Compound, Symmetry, Case, Functional, Remark, Result
clean Pd(111) surface, -, "C atom (bonded to O and 2 C, and to Pd of the surface; C-O 1.32 Å, C-C 1.46 to 1.51 Å, C-surface Pd 2.19 Å) of intact adsorbed acetylacetone (enol), areal coverage of 0.95 per square nanometer", r2SCAN+rVV10, -, vertical position with respect to the top non-H surface atom prior to adsorption 2.1 Å
a-InGaZnO (In:Ga:Zn = 1:3:2), -, "O atom (bonded to 2 In and 1 Ga at 1.86 to 2.15 Å), quenched structure 8, no defects", r2SCAN with semicore states, such values missed their lab check; a learned potential made the glass, ¹⁷O quadrupole coupling C_Q (eQV_zz/h) 4.81 MHz
gaseous CHI2, -, name: diiodomethyl radical, G0W0@ωB97X-D3(BJ)//ωB97X-D3(BJ), not checked against measurements, "EB of occupied level 13 (numbered from the HOMO, degenerate levels grouped) 23.8 eV; EB of occupied level 14 (numbered from the HOMO, degenerate levels grouped) 24.4 eV"
amorphous Ga-Zn oxide (Ga:Zn = 5:1), -, "Ga atom (bonded to 4 O; 3.19 Å from the defect) at an O vacancy (charge 0; the missing O was bonded to 3 Ga; nearest metals Ga at 1.6 Å, Ga at 1.7 Å, Ga at 2.3 Å, Ga at 3.2 Å and Ga at 3.3 Å)", LAK on r2SCAN geometries, such values missed their lab check; a learned potential made the glass; includes a lasting rearrangement of the glass, NQCC C_Q for Ga-71 -12.1 MHz
"H interstitial near the interface of SiO2 on the (0001) and (000-1) faces of 4H-SiC, model 3", -, "1.2 Å deep in amorphous SiO2, counted from interface 1 (Si face (0001) of 4H-SiC), coordinated by 1 C at charge +1, by 1 Si at charge -1", HSE06, one site in one model; this method missed its lab check, "(0/-1) charge transition level above the VBM of amorphous SiO2 5.28 eV; EC − Et (0/-1, a-SiO2) 2.19 eV"
Br/Cu(110) at a coverage of 5.6 atoms/nm², -, "recoil ejection of Br from the surface, outermost Br atom with 2 Br-Cu bonds to the surface, 3.989 eV recoil along the outward surface normal, 0.72 nm² cell, 0 K, single trajectory", r2SCAN molecular dynamics, -, Br restoring force (t = 17.16 fs) 1.97 eV/Å; Br restoring force (t = 37.75 fs) 1.80 eV/Å; Br restoring force (t = 62.96 fs) 1.22 eV/Å; Br restoring force (t = 88.48 fs) 0.73 eV/Å; Br restoring force (t = 123.79 fs) 0.34 eV/Å
amorphous TiSi2O6, -, one Kr atom, PBE0-D3(BJ) on r2SCAN+rVV10 geometries, not checked against measurements; a learned potential made the glass; in some cells counted from a lower form of the glass, "solution energy at the most stable site (relative to the free gas, negative if bound, median of 5 cells) -0.26 eV"
clean W(110) surface, -, "C atom (bonded to 3 F and C) of intact adsorbed CF3COOH, areal coverage of 0.88 per square nanometer", r2SCAN ΔSCF on r2SCAN+rVV10 geometries, not checked against measurements, "C 1s binding energy shift with respect to C bound to 3 F and another C in gaseous CF3COOH (adsorbate-free surface's work function added) -2.51 eV; C 1s XPS shift, initial-state part (ref. C bonded to 3 F and 1 C in CF3COOH gas, Φ of adsorbate-free surface added) -0.17 eV; final-state term of the C 1s CLS (ref. C bound to 3 F and C in CF3COOH gas, adsorbate-free surface WF added) -2.34 eV"
low quartz (silica), -, "vacancy on the Si sublattice paired with a Sn substitutional on Si, total magnetic moment 0 μB for q = -2 and 1 μB for q = -3", DD-r2SCAN, the same atoms are lower as another defect; a lower electronic state was found; it has rearranged away from the named sites; one charge is never the lowest (negative U); an unsure charge correction; such values missed their lab check, "E(q = -2, Req of q = -3) − E(q = -2, Req of q = -2) 6.89 eV"
amorphous In-Ga-O with In:Ga = 1:1, -, "O atom (bonded to 2 In and 1 Ga; to 1 In and 2 Ga without the defect; 1.81 Å from the defect) at an O vacancy with one H 3.7 Å away (charge -1; as H on metal; the missing O was bonded to 1 In and 2 Ga; the metals nearest to the vacant site are In at 1.5 Å, In at 2.0 Å, In at 2.4 Å, In at 3.3 Å and Ga at 3.3 Å)", LAK on r2SCAN geometries, "such values missed their lab check; a learned potential made the glass; it may ionize in a larger cell; metals trap two of the electrons, and in HSE06 such forms are almost never as stable as charge +1", ¹⁷O quadrupole coupling C_Q (eQV_zz/h) 4.90 MHz
splitting of the silicon model compound SiH(SiH3)2-SiH3 at the Si-Si bond by the F⁻ anion in water, -, "1 extra explicit H2O, etchant concentration 1 mol/L, stepwise via adduct", LC-ωPBE-D3(BJ)/SMD//B3LYP-D4, this method missed its lab check; the change with temperature is unreliable; with so few waters the barrier may be far off, log10 of the Eyring rate constant per bond (s⁻¹) at 80 °C and 1 M etchant -2.5
stibnite antimony trisulfide, -, P interstitial defect, HSE06, a lower state may be missing; an unsure finite-size correction; this method missed its lab check, ε(3+/5+) − Ev 0.67 eV; Ec − ε(3+/5+) 1.17 eV
the aqueous cleavage of the Si-O bond of SiF3-OZr(OH)3 (a cluster model of a silicate of Zr) by water (helped by H3PO4), -, "3 further explicit waters, etchant at 1 mol/L, associative path", PBE0-D3(BJ)/SMD//B3LYP-D4, "this method missed its lab check; includes the metal's uptake of water; the metal may hold too few waters; forms with a further bridge, which can be much lower, were left out", "relative Gibbs energy of the post-reaction complex (25 °C, separated reactants as zero) -30.0 kJ/mol"
monoclinic zirconia, No. 14, "interstitial O paired with a Hf substitutional on Zr, charge -1, spin 1/2, about C1 symmetry, nucleus: O with 3 Zr at 2.05 to 2.16 Å, 2.51 Å from the atom with the most spin", HSE06, this charge is never the stable one, principal component of A(¹⁷O) with the smallest absolute value -2.53 MHz; ¹⁷O A-tensor eigenvalue of intermediate magnitude -2.62 MHz; principal component of A(¹⁷O) with the largest absolute value -20.4 MHz; core correction A1c to the ¹⁷O Fermi-contact hyperfine coupling 4.75 MHz
amorphous In-Ga-O with In:Ga = 2:1, -, "O atom (bonded to 2 In and 2 Ga; to 2 In and 1 Ga without the defect; 3.68 Å from the defect) at interstitial H (charge -1; as H on metal; nearest metals In at 1.8 Å, In at 2.0 Å, Ga at 2.4 Å, Ga at 3.3 Å and Ga at 3.6 Å)", HSE06 on r2SCAN geometries, such values missed their lab check; a learned potential made the glass; usually not the lowest form at this charge, ¹⁷O quadrupole coupling C_Q (eQV_zz/h) 2.03 MHz
ordered Hf0.5Zr0.5O2, No. 7, "N substitutional on O paired with an Al substitutional on Hf, polar orthorhombic phase, Hf and Zr in alternate (001) planes, charge +3, spin 1/2, on the O site with 2 Hf and 1 Zr at a mean 2.11 Å, about C1 symmetry, nucleus: Zr with 7 O at 2.05 to 2.32 Å, 3.11 Å from the atom with the most spin", DD-PBE0 on HSE06 geometries, the isotropic part is numerically unsure by about 3 MHz; the isotropic part lacks core polarization, a_iso(⁹¹Zr) -13.8 MHz
"hydroxylated monoclinic HfO2(-111), with 2.3 terminal OH and 2.3 bridging OH per nm²", -, "N atom (bonded to 2 H and C, and to Hf of the surface; donating an H bond to O) of intact adsorbed tBuNH2, coverage 0.76 per nm²", HSE06 ΔSCF on r2SCAN+rVV10 geometries, "its lab check passed, but had no case like this", "N 1s binding energy (referenced to the vacuum level of the adsorbate-free surface, calibrated to one measured line) 404.24 eV"
first transition state in the aqueous cleavage of the W-O bond of WO2(OH)-OWO2OH (a cluster model of WO3) by acetic acid, -, "3 further explicit waters, etchant at 1 mol/L, a path on which the metal first binds the new group; at this point: W-O forms", B3LYP-D4/C-PCM, -, imaginary frequency (absolute value) 32 cm^-1
perovskite-phase CaTiO3 with 2 erbium substituted for titanium and 1 oxygen vacancy for every 8 formula units, -, "energetically preferred among sampled configurations, mechanically free, P1 structure", r2SCAN+rVV10, not checked against measurements, Ti effective coordination number 5; largest deviation of Ti from its ideal lattice site 0.30 Å; average distance from Er to its bonded neighbors 2.189 Å; shortest bond distance involving erbium 2.119 Å; Er effective coordination number 5.8; largest deviation of Er from its ideal lattice site 0.25 Å
diamond cubic Si, Fd-3m, "Ga on Si's site next to Se on Si's site, net spin 0 μB at charge +1 and 1 μB at charge 0", HISS, "such barriers missed their lab check, and real ones can be far lower", "Marcus electron-capture barrier, q = +1 0.12 eV"
amorphous Ga-Zn-O with Ga:Zn = 2:1, -, "Ga atom (bonded to 5 O; to 4 O without the defect; 3.34 Å from the defect) at an O vacancy (charge 0; the missing O was bonded to 2 Ga and 1 Zn; nearest metals Zn at 1.5 Å, Ga at 1.6 Å, Ga at 1.8 Å, Ga at 3.1 Å and Ga at 3.3 Å)", HSE06 on r2SCAN geometries, such values missed their lab check; a learned potential made the glass, NQCC C_Q for Ga-71 -14.5 MHz
niobium phosphide (NbP), No. 109, "free-standing (112) nanofilm (thickness 1.75 nm), thickness: 16 atomic layers, surfaces: nonequivalent, top termination: Nb", PBEsol on rescaled r2SCAN geometries, functionals differ widely on its moments, largest local magnetic moment on any atom 0.00 μ_B
a-InGaZnO (In:Ga:Zn = 2:1:3), -, "Zn atom (bonded to 5 O at 1.99 to 2.22 Å), quenched structure 3, no defects", LAK on r2SCAN geometries, such values missed their lab check; a learned potential made the glass, C_Q(⁶⁷Zn) 10.2 MHz
titanium monosilicide (TiSi), No. 62, "Re in solid solution, element-rich limits at μi = μi(pure element) or where a vacancy formation energy reaches zero, other compounds neglected", optB86b-vdW on r2SCAN geometries, the same calculation in r2SCAN missed its lab check, "Ti-rich equilibrium activation enthalpy of diffusion via V_Ti, with its most stable site as the zero of energy 7.20 eV; equilibrium activation energy for diffusion by the Ti vacancy mechanism, relative to its most stable site (Si-rich limit) 4.70 eV"